DFT results

1. Os5Ru4As6 in R3: HSE06 (remark: doubtful: it includes the strain energy of another functional's geometry) energy of mixing from Ru3As2 and Os3As2 in the P-3m1 structure -0.664 meV/atom